Calculated properties

- amorphous Si2N2O with 1.7 NH2, 3.4 OH and 3.4 NH per nm², reaction C3H9OSi* + H* → C3H10OSi at a full inhibitor layer of (dimethylamino)trimethylsilane (bound by SiMe3(NMe2) + H* → SiC3H9* + C2H7N; 2.5 per nm²), 1.18 nm² cell: ωB97M-V//r2SCAN+rVV10 (remark: r2SCAN+rVV10 missed its lab check on layers' densities and losses; its edge-sharing tetrahedra may be unusually reactive; one patch of a glass that a learned potential made; the slab has a lower form) reaction energy (to the separated products) 4.10 eV
- wurtzite AlN (#186), interstitial palladium atom, dopant-favourable growth limit, μ_Pd − μ_Pd(elemental) = -0.13 eV: r2SCAN with HSE06 band edges (remark: a lower state may be missing; an unsure finite-size correction; not checked against measurements) formation energy with Fermi level at valence band top (charge +4) 3.16 eV, formation energy with Fermi level at valence band top (charge +3) 3.23 eV, formation energy with Fermi level at valence band top (charge +2) 3.69 eV
- reaction of the HF2⁻ anion with Si(OH)3–OSiH3 (model compound for SiO2) that cleaves the Si–O linkage in water, no further explicit waters, etchant at 1 mol/L, associative path: ωB97M-V/C-PCM//B3LYP-D4 (remark: this method missed its lab check; the change with temperature is unreliable; with so few waters the separated reactants lie too high, so the etchant seems too reactive) log10 of the Eyring rate per bond in s⁻¹ (80 °C, 1 mol/L of etchant) 7.0
- free-standing Al2O3(100) (θ parent phase, C2/m, thickness of 6 cation layers), indexed on a 11.8 × 2.9 × 5.6 Å cell, 2×1 cell, with 1 × (O replaced by 2 F) on each face per 33 Å² cell: one-shot HSE06 on r2SCAN+rVV10 orbitals and geometries (remark: this method missed its lab check; the k-mesh can miss a band edge) ionisation energy (from the bulk band edge, mean of both faces) 10.25 eV
- Zr–La pair (neutral atoms, isolated), lowest electronic state found, classical scattering, repulsive part of the potential, vs. center-of-mass energy: scalar-relativistic PBE0 (remark: not checked against measurements) momentum-transfer cross section (at 100 eV) 5.52 Å², momentum-transfer cross section (at 300 eV) 3.53 Å², momentum-transfer cross section (at 1000 eV) 1.92 Å², momentum-transfer cross section (at 3000 eV) 1.04 Å²
- amorphous gallium-zinc oxide (1:1 Ga:Zn), O atom (neighbours Ga at 1.85 Å (which has 3 O), Ga at 1.88 Å (4 O), Zn at 1.92 Å (3 O); 2.8 Å from the defect) at an O vacancy (charge 0; the missing O was bonded to 2 Ga and 2 Zn; nearest metals Zn at 1.7 Å, Ga at 1.8 Å, Ga at 1.8 Å, Zn at 2.6 Å and Zn at 3.1 Å): DFT (r2SCAN) (remark: such values missed their lab check; a learned potential made the glass) quadrupole coupling C_Q of ¹⁷O 6.36 MHz, field-gradient asymmetry η 0.46
- zinc-blende SiGe (F-43m), Rh on Si's site, an ordered alloy, in its lowest form at each charge: hybrid DFT (HSE06) (remark: the same atoms are lower as another defect; not checked against measurements) transition level above the valence band top at a hydrostatic volume change of -1.5% (+1/0) 0.503 eV, transition level above the valence band top at a hydrostatic volume change of +1.5% (+1/0) 0.506 eV, transition level above the valence band top at -2% biaxial strain in the (001) plane in the most favourable orientation (+1/0) 0.277 eV, transition level above the valence band top at +2% biaxial strain in the (001) plane in the most favourable orientation (+1/0) 0.263 eV, transition level above the valence band top at -1% strain under uniaxial stress along [110] in the most favourable orientation (+1/0) 0.405 eV, transition level above the valence band top at +1% strain under uniaxial stress along [110] in the most favourable orientation (+1/0) 0.401 eV
- reaction Ni(tmeda)Cl2(g) + [Al(CH3)3]2(g) → Ni(s) + 2 Al(CH3)2Cl(g) + tmeda(g) + C2H2(g) + 2 H2(g), tmeda: tetramethylethylenediamine: r2SCAN+rVV10//rev-vdW-DF2 (remark: this method missed its lab check, putting depositions too far uphill) electronic reaction energy 3.53 eV, reaction free energy with each gas at 1 bar (200 °C) 0.00 eV, reaction free energy with each gas at 1 bar (300 °C) -0.62 eV, reaction free energy with each gas at 1 bar (400 °C) -1.24 eV